Computed values

1. Ru [P63/mmc], C-S pair (interstitial C and S on Ru's site), 96-site supercell, 3.68 Å apart, sharing no host neighbours, C beside 6 Ru: DFT-r2SCAN change in the relaxation volume on pairing 0.4 Å³, largest displacement of a host atom 0.13 Å, Bader charge of C -0.85 e, shortest C-Ru distance 1.98 Å, Bader charge of S -0.52 e, shortest S-Ru distance 2.30 Å
2. NiSi (nickel monosilicide) [Pnma, No. 62], pair of substitutional As on the Si site and off-centre substitutional C on the Ni site, MnP structure, supercell of 96 lattice sites, interatomic distance 3.41 Å, site-to-site distance 3.93 Å, 1 shared host neighbour(s), C bonded to 4 Si and 1 Ni: DFT-r2SCAN change in the relaxation volume on pairing 0.0 Å³, largest displacement of a host atom 0.69 Å, Bader charge of As -0.11 e, shortest As-Ni distance 2.29 Å, displacement of As off the lattice site 0.04 Å, Bader charge of C -2.53 e